Calculated properties

Q: What does r2SCAN+rVV10 give for BN(100) (F-43m)/BaCu₂O₂(001) (I4₁/amd)?
A: The interface separation energy is 2.05 J/m^2, the shortest interatomic distance across the interface is 1.38 angstrom and the interfacial dipole shift is 1.79 eV.

Task: estimate the r2SCAN+rVV10 result for As₂Te₃(001) (C2/m)/BaWO₄(112) (I4₁/a).
Answer: interface separation energy 0.299 J/m^2, shortest interatomic distance across the interface 2.83 angstrom and interfacial dipole shift -0.194 eV

Task: estimate the r2SCAN+rVV10 result for ThO₂(111) (Fm-3m)/Al₂O₃(0001) (R-3c).
Answer: interface separation energy 1.59 J/m^2, shortest interatomic distance across the interface 1.78 angstrom and interfacial dipole shift -0.671 eV

Task: estimate the r2SCAN+rVV10 result for CdS(110) (F-43m)/GaAs(110) (F-43m).
Answer: interface separation energy 1.43 J/m^2, shortest interatomic distance across the interface 2.34 angstrom and interfacial dipole shift 0.0563 eV

Task: estimate the r2SCAN+rVV10 result for MgAl₂O₄(110) (Fd-3m)/RbLaO₂(10-14) (R-3m).
Answer: interface separation energy 1.20 J/m^2, shortest interatomic distance across the interface 1.82 angstrom and interfacial dipole shift 2.25 eV

Task: estimate the r2SCAN+rVV10 result for CoSi(100) (P2₁3)/Cr₃Si(100) (Pm-3n).
Answer: interface separation energy 4.95 J/m^2, shortest interatomic distance across the interface 2.26 angstrom and contact potential difference Φ(CoSi) − Φ(Cr₃Si) 0.527 eV

Q: What does r2SCAN+rVV10 give for PbSe(100) (Fm-3m)/MgSb₂O₆(100) (P4₂/mnm)?
A: The interface separation energy is 0.675 J/m^2, the shortest interatomic distance across the interface is 2.21 angstrom and the interfacial dipole shift is -2.22 eV.

Q: What does r2SCAN+rVV10 give for R3m RbIO3(11-20) on Fd-3m Si(110), fit 2?
A: The interface separation energy is 1.22 J/m^2, the shortest interatomic distance across the interface is 1.63 angstrom and the interfacial dipole shift is -0.980 eV.

Task: estimate the r2SCAN+rVV10 result for Ag(100) (Fm-3m)/W₂B(211) (I4/mcm).
Answer: interface separation energy 2.65 J/m^2, shortest interatomic distance across the interface 2.22 angstrom and contact potential difference Φ(Ag) − Φ(W₂B) -0.590 eV

Task: estimate the r2SCAN+rVV10 result for Ta₂Ni(101) (I4/mcm)/Ta₂Si(101) (I4/mcm).
Answer: interface separation energy 6.52 J/m^2, shortest interatomic distance across the interface 2.38 angstrom and contact potential difference Φ(Ta₂Ni) − Φ(Ta₂Si) 0.352 eV

Task: estimate the r2SCAN+rVV10 result for Ba₂In₂O₅(100) (Ima2)/BaSnO₃(110) (Pm-3m), lattice match 2.
Answer: interface separation energy 1.95 J/m^2, shortest interatomic distance across the interface 2.07 angstrom and interfacial dipole shift 0.424 eV

Q: What does r2SCAN+rVV10 give for LaS(100) (Fm-3m)/Pd₃Sn(111) (Pm-3m)?
A: The interface separation energy is 1.95 J/m^2, the shortest interatomic distance across the interface is 2.72 angstrom and the contact potential difference Φ(LaS) − Φ(Pd₃Sn) is -2.76 eV.